Calculated properties

O2 on the rhodium (111) surface at an oxygen coverage of 3/8 monolayer (oxygen placed next to the pair) by BEEF-vdW (VASP, free layers: 2, k points: 12, layers: 4) => O2 dissociation activation energy Ea 0.34 eV, O2 adsorption energy (dissociative) -1.79 eV, surface work function φ prior to O2 adsorption 6.29 eV
amorphous Ni0.50Si0.50 contact on Si (sample 3) with As at void site 2 of the film, next to 1 Ni and 6 Si atoms by r2SCAN => volume change on adding the dopant 14.2 Å^3, residual energy E_res after removing the dopant 0.00091 eV, absolute residual ΔV after dopant removal 0.086 Å^3
oxygen on a monolayer of Ni on Ni on Cu(111) by the mean of r2SCAN and BEEF-vdW => adsorption energy of oxygen at a coverage of 1/4 ML -2.47 eV, differential Ead of O (θ from 1/4 to 1/2 ML) -1.67 eV, oxygen adsorption energy for the coverage step from 1/2 to 1 ML -0.26 eV, swap energy of the two topmost layers of the oxygen-covered surface 0.00 eV atom⁻¹
S hopping along Si¹⁺-O-Si³⁺ at a Si(110)/SiO2 interface, model A (across 14: Si-O-Si 143°) by HSE06 (VASP, on relaxed structures) => migration energy 1.05 eV